Simulation summary

With r²SCAN+rVV10, we obtain for the band of the symmetric Si-Cl stretch of Cl bonded to Si (the 2nd highest in wavenumber of 3 such; one mode per cell) at the reacting site before the step O-H* + O-Si(SiCl3)Cl2* → (O)2Si(SiCl3)Cl* + HCl (earlier: Si2Cl6 binds at O-H and loses Cl as HCl; SiCl3 = trichlorosilyl) on a-InGaZnO4 (6.9 OH/nm²) (in-plane cell area of 1.2 nm²) (remark: one small patch, and a learned potential made the glass) a bond length averaged over the stretching bonds of 2.056 Å and a Cartesian spring constant between the bonded atoms along the internuclear axis of 13.9 eV/Å².
Calculations on the band of the C-C stretch of CH bonded to two C and Hf (mixed with the rock of CH3 bonded to N; the lower in wavenumber of 2 such; one mode per cell) at the reacting site before the step O-Hf(C5H5)(NMe2)2* → O-HfH(C5H5)(NMe2)* + MeN=CH2 (earlier: HfCp(NMe2)3 binds at O-H and loses NMe2 as HNMe2) on OH-terminated α-cristobalite SiO2(101) with 4.9 single Si-OH groups per nm² (in-plane cell area of 1.6 nm²) with rev-vdW-DF2 yield a bond length averaged over the stretching bonds of 1.421 Å.
Calculations on the band of the Hf-N stretch of NH2 bonded to Hf (mixed with the rock of CH3 bonded to N; 2 modes per cell) at the reacting site before the step N-Hf(NH2)(NMe2)2* + NH3 → N-Hf(NH2)2(NMe2)* + HNMe2 (earlier: Hf(NMe2)4 binds at N-H and loses NMe2 as HNMe2, then NH3 replaces the grafted group's NMe2 with NH2, releasing HNMe2) on (0001) surface of β-Si3N4 bearing 6.0 NH2 and 6.0 NH per square nanometer (in-plane cell area of 1.5 nm²) with rev-vdW-DF2 yield a bond length averaged over the stretching bonds of 2.114 Å.
With GGA-PBEsol, we obtain for the band of the symmetric N-H stretch of NH2 bonded to two Ru (2 modes per cell) at the reacting site after the step N2H4 → NH2* + NH2* (N2H4 dissociates at its N-N bond) on adsorbate-free Ru(0001) (in-plane cell area of 1.0 nm²) (remark: the product may have lower forms) a bond length averaged over the stretching bonds of 1.027 Å.
Calculations on the band of the O-H stretch of hydrogen-bonded OH bonded to two Hf (the highest in wavenumber of 3 such; one mode per cell) at the reacting site after the step O-H* + TiCl4 → O-TiCl3* + HCl on hydroxylated m-HfO2(-111) surface (OH coverage: 2.3 nm⁻² terminal, 2.3 nm⁻² bridging) (in-plane cell area of 1.3 nm²) with r²SCAN+rVV10 (remark: the product may have lower forms) yield a bond length averaged over the stretching bonds of 0.973 Å, a Cartesian spring constant between the bonded atoms along the internuclear axis of 44.1 eV/Å² and a H···O hydrogen bond distance of 2.00 Å.
With GGA-PBEsol, we obtain for the band of the antisymmetric C-H stretch of CH3 bonded to Ir (2 modes per cell) at the reacting site after the step SiMe3* → SiMe2* + Me* (earlier: SiMe3(NMe2) dissociates at its bond to NMe2) on adsorbate-free Ir(111) (in-plane cell area of 1.0 nm²) (remark: the product may have lower forms) a bond length averaged over the stretching bonds of 1.102 Å.
With GGA-PBEsol, we obtain for the band of the Si-H stretch of SiH bonded to three Si (2 modes per cell) at the reacting site after the step SiHCl3(g) → SiHCl2* + Cl* (at two bonded surface atoms (bare Ge and bare Ge)) on otherwise H-saturated Si(110) surface (in-plane cell area of 1.3 nm²) (remark: the product may have lower forms) a bond length averaged over the stretching bonds of 1.504 Å.